Simulation summary

DFT (PBE) predicts that AuSbO2 (R-3m) (remark: doubtful: the gap is so narrow that the bands may be crossed or inverted) has a calculated smallest direct gap of 1.589 eV.
SevenNet-l3i5 (machine-learned potential) gives Ba2LaNbO6 (Fm-3m) an E_form of -2.96 eV per atom.
DFT (PBEsol) predicts that a two-dimensional crystal of VSe2 has an avg. NN distance rNN of 2.463 Å, a vertical height h between the lowest and highest atoms of 3.166 Å, a length of lattice vector a of 3.268 Å and a mean bond length between the Se site and its 3 nearest neighbours of 2.463 Å.
DFT (PBEsol) gives RuNi (P4/mmm, #123) (+3% shear deformation between [001] and [100]) a lowest zone-center optical phonon frequency (negative if imaginary) of 176.8 cm⁻¹.
DFT (r2SCAN) gives HfZrTi2O8 (C2/m) (remark: doubtful) a reciprocal of the direction-averaged inverse hole effective mass of 0.909 m_0.
DFT (PBEsol) gives Sr2RuSnO6 (I4/m, #87) (+1.6% strain applied along the [001] axis) a mean lateral strain ε_lat of -0.487 %.
DFT (PBEsol) predicts that MnCoPd (I4mm, #107) has a ⟨vF⟩ of 2.428 10⁵ m/s and a highest spin moment of any atom of 2.949 μ_B.
HSE06@PBE predicts that Zr3HfO8 (Amm2) has a calculated band gap of 6.18 eV.